First-principles data

crystal, symmetry, theory, average distance between P and its 8 nearest neighbours [Å]
Ti6P2O, C2/m, r²SCAN, 2.519
Ag8SbP2, "C2/m, no. 12", r²SCAN, 2.623